{"formula": "gaseous Ru(CO)3(py)⁺", "case": "doublet, cation of: tricarbonyl(pyridine)ruthenium", "xc": "ωB97X-D3(BJ)", "max. bond angle C-Ru-N [deg]": 180}
{"formula": "transition state of the gas-phase abstraction Ru(dmbd)(CO)3 + H → Ru(CH3C(CH2)C(CH2)CH2)(CO)3 + H2", "case": "doublet path; dmbd: 2,3-dimethylbutadiene", "xc": "ωB97X-D3(BJ)", "length of the breaking C–H bond [Å]": 1.33, "Mayer bond order of the scissile carbon–hydrogen bond": 0.50, "forming H–H bond length [Å]": 0.96, "Mayer bond order of the nascent H–H bond": 0.49}
{"formula": "bulk ZrF4 crystal", "sg": "C2/c", "case": "etch reaction ZrF4(s) + CH3OH(g) → ZrF3(OCH3)(g) + HF(g)", "xc": "HSE06-D3(BJ)//r2SCAN+rVV10", "remark": "only r2SCAN+rVV10 has a lab check's verdict", "energy change of the overall reaction per etched atom [eV]": 2.61}
{"formula": "a-SiO2 with a surface OH coverage of 4.1 per nm²", "case": "bis(cyclopentadienyl)cobalt adsorbed, 1.45 nm² supercell", "xc": "transition-state theory on optB88-vdW//r2SCAN+rVV10", "remark": "not checked against measurements; one patch of a glass that a learned potential made; the slab has a lower form", "Arrhenius E_a for molecular desorption at 250 °C [eV]": 0.96, "base-10 logarithm of the rate constant for desorption of the intact molecule in s⁻¹ at 150 °C": 5.6, "base-10 logarithm of the rate constant for desorption of the intact molecule in s⁻¹ at 250 °C": 7.8, "base-10 logarithm of the rate constant for desorption of the intact molecule in s⁻¹ at 350 °C": 9.3, "base-10 logarithm of the rate constant for desorption of the intact molecule in s⁻¹ at 450 °C": 10.3}
{"formula": "C96H54 model of a-C:H at 36 at% H", "case": "one He atom, one amorphous cell, at the diffusion path's bottleneck, nearest atom 1.75 Å from its center in the gas-free matrix, minimum penetrant–matrix distance He–H 1.84 Å", "xc": "PBE0-D3(BJ) on r2SCAN+rVV10 geometries", "remark": "not checked against measurements; the glass is a bond-switching model", "bottleneck energy of the easiest permeation path through the glass, relative to the permeant in vacuum [eV]": 0.21, "energy barrier for diffusion along the easiest path through the glass (highest point minus lowest-energy site) [eV]": 0.25}
{"formula": "single Ag atom on Se-deficient freestanding monolayer InSe, one Se atom removed from the top surface", "case": "adsorbed from above, 63-atom sheet supercell", "xc": "HSE06+rVV10 on r2SCAN+rVV10 geometries", "highest occupied level relative to vacuum on the atom side [eV]": -4.88, "LUMO energy relative to the vacuum level on the atom's side [eV]": -4.16}
{"formula": "Si-Si bond cleavage in SiH2(OH)-Si(SiH3)3 (a cluster model of silicon) by OH⁻ in aqueous solution", "case": "plus 3 explicit H2O, etchant conc. 1 M, proceeding associatively", "xc": "PBE0-D3(BJ)/SMD//B3LYP-D4", "remark": "this method missed its lab check; in ωB97M-V/SMD it lies below a neighboring minimum, so is no barrier from that side", "ΔG(separated reactants → TS2) for Si–Si bond cleavage at 25 °C [kJ/mol]": 2.2}
{"formula": "wurtzite GaN with Be on 4.17% of the cation sites and O on 4.17% of the anion sites", "case": "σ = 0, Ga46Be2N46O2 SQS (one configuration), homogeneous P reversal, wurtzite → h-BN-like → inverted wurtzite", "xc": "HSE06 on r2SCAN+rVV10 geometries", "calculated band gap E_g (at the transition state) [eV]": 2.74}
{"formula": "isolated neutral Y–Au atom pair", "case": "collision: head-on, energy: CM frame, electronic state: lowest found", "xc": "scalar-relativistic Hartree-Fock", "remark": "not checked against measurements", "r_min at 1000 eV [Å]": 0.723, "r_min at 3000 eV [Å]": 0.527}
{"formula": "aqueous cleavage of the Sn-O bond of Sn(OH)3-OGa(OH)2(H2O) (a cluster model of an oxide of In, Ga, Zn or Sn, such as IGZO or ITO) by HF2⁻", "case": "3 additional explicit waters, etchant concentration 1 mol/L, via initial coordination of the entering group to the metal", "xc": "LC-ωPBE-D3(BJ)/SMD//B3LYP-D4", "remark": "this method missed its lab check; the change with temperature is unreliable; the metal has fewer neighbors than in many solids, so may react far more easily than its film; the metal may hold too few waters; ωB97M-V's barriers on metals are below measured ones; forms with a further bridge, which can be much lower, were left out", "log10(k_Eyring/s⁻¹) per bond at 80 °C with 1 mol/L etchant": 5.9}
{"formula": "amorphous Si3N4 surface with 4.3 NH2 nm⁻² and 4.3 NH nm⁻²", "case": "reaction N-H* + Ru(EtCp)2 → N-Ru(EtCp)* + EtCpH (Ru(EtCp)2 = bis(ethylcyclopentadienyl)ruthenium) at a full inhibitor layer of butyltrihydroxysilane (bound by Si(nBu)(OH)3 + NH2* → SiC4H11O3* + NH3; 3.4 per nm²), less one molecule per cell,, 1.16 nm² supercell", "xc": "r2SCAN+rVV10", "remark": "not checked against measurements; an unconfirmed saddle; its edge-sharing tetrahedra may be unusually reactive; one patch of a glass that a learned potential made; the reference layer relaxed to a lower form; the slab has a lower form", "energy of the transition state with respect to the separated reactants [eV]": 2.35, "surface reaction barrier starting from the adsorbed state [eV]": 3.60, "increase in TS energy caused by the inhibitor, relative to the uninhibited surface, each at its best site [eV]": 0.73}
{"formula": "otherwise hydrogen-passivated Si0.25Ge0.75(001)-2×1 surface", "case": "band of the rock of SiH3 bonded to Si (mixed with the motion of the slab's own bonds; 4 modes per cell) at the reacting site after the step Si2H6(g) → SiH3* + SiH3* (at the two atoms of one dimer (bare Si and bare Si)), cell area 2.5 nm²", "xc": "r2SCAN+rVV10", "remark": "the product may have lower forms", "ω_harm (lowest mode of the band) [cm⁻¹]": 511, "maximum harmonic wavenumber among the band's modes [cm⁻¹]": 530}
{"formula": "bare Ru(0001)", "case": "reaction OMe* → H2C=O* + H* (ligand's decomposition on a metal; following MeOH → OMe* + H), 1.01 nm² cell", "xc": "r2SCAN+rVV10", "ΔE_ZPE of activation [eV]": -0.17, "change in the calculated reaction energy on including ZPE [eV]": -0.16}
{"formula": "rutile TiO2 supercell (8 formula units) with 1 Sr and 2 Ta substituting for Ti atoms", "case": "Cm symmetry, lowest in energy of the configurations tested, zero-stress cell, axes as in ideal rutile (a ≤ b), single domain at constant strain and 0 K", "xc": "LDA", "remark": "the same calculation in r2SCAN+rVV10 missed its lab check; the cell is polar, so this may be a frozen ferroelectric's response; undoped rutile TiO2 comes out much too soft", "average total (electronic + ionic) dielectric constant": 43.4, "a-axis static dielectric constant": 42.5, "static dielectric constant along b": 42.5, "static permittivity ε_c": 45.1}
{"formula": "AsPt5Tl", "sg": "P4/mmm", "case": "cell and coordinates from the r²SCAN meta-GGA", "xc": "r2SCAN with spin–orbit coupling", "ρ₀λ product along a (constant mean free path approximation) [×10⁻¹⁶ Ω m²]": 51.1, "ρλ along the c axis at constant λ [×10⁻¹⁶ Ω m²]": 29.6, "ratio λ/⟨σ⟩ of mean free path to direction-averaged conductivity (constant λ) [×10⁻¹⁶ Ω m²]": 41.1}
{"formula": "gaseous CH3CN", "xc": "PBE0-D3(BJ)", "d_C-H [Å]": 1.09, "C-C distance [Å]": 1.45, "d_C-N [Å]": 1.15}
{"formula": "fcc Rh(100) with one adsorbed O atom per cell", "case": "116 Å² surface cell", "xc": "LAK + Boltzmann transport", "remark": "the same calculation in r2SCAN missed its lab check", "complement of the specularity parameter, 1 - p (0 for specular scattering)": 0.603, "Δρ·d per surface, thick-film limit [μΩ cm nm]": 3.98, "diffuse scattering cross-section per defect, σ_diff [Å²]": 18.9, "rise in ρd above the clean-surface value, normalised to one defect per nm² [μΩ cm nm]": 1.25}
{"formula": "H atom adsorbed on the Mo(321) surface", "xc": "RPBE//rev-vdW-DF2", "remark": "the same calculation in rev-vdW-DF2 missed its lab check", "formation energy w.r.t. H2 gas [eV]": -0.69}
{"formula": "gas-phase reaction Zr(OMe)4 + H2O → Zr(OH)(OMe)3 + MeOH", "xc": "r2SCAN-D4//PBE0-D3(BJ)", "remark": "not checked against measurements; the saddle lies below the separated products; the reactants first form a complex; the barrier from the reactants' complex may be much higher", "enthalpy of activation at 298 K (one step, relative to separated reactants) [kJ/mol]": -18.7}
{"formula": "free-standing (110) slab of polar orthorhombic (Pca21) HfO2 with 8 cation layers", "case": "polar direction c, 3 O → 2 N exchanges at a density of 1 per 36 Å² on each side", "xc": "r2SCAN+rVV10", "remark": "not checked against measurements", "specific surface energy (mean of both faces, relative to the crystal and free NH3 and H2O at 0 K) [J/m²]": 4.13, "E − E_ref (ref.: bulk monoclinic P21/c with isolated NH3 and H2O at 0 K) [meV per cation]": 1221.4, "relative energy of the parent bulk polymorph, referenced to bulk monoclinic P21/c [meV per cation]": 44.8, "reaction energy per 3 O replaced by 2 N in the bare film, consuming NH3 and releasing H2O (negative if favorable) [eV]": 4.691, "absolute difference in E_vac between the top and bottom surfaces [eV]": 0.01, "ionisation potential shift relative to the clean slab (measured from the bulk valence band maximum, averaged over the two faces) [eV]": -0.13}
{"formula": "gas-phase reaction MoCl5 + cyclo[NHSiH2NHSiH2] → Mo(NHSiH2NHSiH2Cl)Cl4", "case": "second reactant: a molecular model of a silazane ring of two Si; surface modeled: silicon nitride", "xc": "ωB97X-D3(BJ)", "remark": "a structure keeps a stray imaginary mode", "molar reaction entropy Δ_rS at T = 298 K and p = 1 bar [J/(mol K)]": -161.5, "ZPE contribution to the enthalpy of reaction [kJ/mol]": 7.0}
{"formula": "gaseous BiEt", "xc": "ωB97M-V//PBE0-D3(BJ)", "ground-state spin multiplicity (2S+1)": 3}
{"formula": "amorphous In-Ga-Zn oxide (In:Ga:Zn = 2:1:2)", "case": "Ga atom (bonded to 4 O; 3.82 Å from the defect) at interstitial H (charge -1; as a hydroxyl; nearest metals Zn at 2.6 Å, In at 2.7 Å, In at 2.7 Å, Zn at 2.9 Å and In at 2.9 Å)", "xc": "LAK on r2SCAN geometries", "remark": "such values missed their lab check; a learned potential made the glass; it may ionize in a larger cell; metals trap two of the electrons, and in HSE06 such forms are almost never as stable as charge +1", "gallium-71 quadrupolar coupling C_Q [MHz]": -16.5}
{"formula": "amorphous phase of In-Ga-Zn-O with 2:1:3 cation stoichiometry", "case": "In atom (bonded to 5 O; to 6 O without the defect; 2.44 Å from the defect) at an O vacancy holding one H (charge +1; as H on metal; the missing O was bonded to 2 In and 2 Zn; nearest metals In at 1.9 Å, Zn at 1.9 Å, In at 2.4 Å, Zn at 2.4 Å and Zn at 3.7 Å)", "xc": "HSE06 on r2SCAN geometries", "remark": "such values missed their lab check, which had only other elements; a learned potential made the glass", "¹¹⁵In NQCC (C_Q) [MHz]": -144}